Computed values

Task: estimate the r²SCAN result for triclinic C14H12F12I2N2 (P-1) (2 GPa) (remark: doubtful).
Answer: harmonic average of the effective mass of holes over crystal directions 4.102 m_0

Q: What does LDA give for tetragonal MgCu2SiSe4 (I-42m)?
A: The harmonic average of the effective mass of holes over crystal directions is 0.320 m_0.

Q: What does GGA-PBEsol give for orthorhombic NaCaClBr2 (Cmcm)?
A: The harmonic average of the effective mass of holes over crystal directions is 1.287 m_0, the modulus of rigidity (Hill average) is 8.25 GPa, the Hill Young's modulus EH is 22.12 GPa, the ν_VRH is 0.341 and the longitudinal wave velocity of the polycrystalline aggregate is 3.282 km/s.

Task: estimate the TASK result for Ga2BPAs2 (Imm2) (+1% biaxial strain in the (001) plane).
Answer: harmonic average of the effective mass of holes over crystal directions 0.197 m_0

Q: What does GGA-PBEsol give for tetragonal ZnHfN2 (I41/amd)?
A: The harmonic average of the effective mass of holes over crystal directions is 0.559 m_0 and the median ħω of optical transitions is 5.069 eV.

Task: estimate the r²SCAN result for rhombohedral ordered Ga0.625Al0.375As (R3m).
Answer: harmonic average of the effective mass of holes over crystal directions 0.193 m_0

Q: What does GGA-PBEsol give for tetragonal Pb2Hg2SeTe3 (P-4m2)?
A: The harmonic average of the effective mass of holes over crystal directions is 0.379 m_0.

Task: estimate the AM05 result for Cs3MoO3Cl3 (R3) (remark: doubtful).
Answer: harmonic average of the effective mass of holes over crystal directions 3.930 m_0

Task: estimate the MS2 result for Mg3WO6 (R3).
Answer: harmonic average of the effective mass of holes over crystal directions 1.878 m_0

Q: What does LDA give for a 2D sheet of Ge2Bi2Se5 (under an in-plane biaxial strain of -0.5%) (remark: doubtful)?
A: The harmonic average of the effective mass of holes over crystal directions is 0.716 m_0.

Q: What does LDA give for Zr3TiO8 (Pmm2)?
A: The harmonic average of the effective mass of holes over crystal directions is 1.591 m_0.

Task: estimate the MN15-L result for InBiSSe2 (P3m1).
Answer: harmonic average of the effective mass of holes over crystal directions 0.603 m_0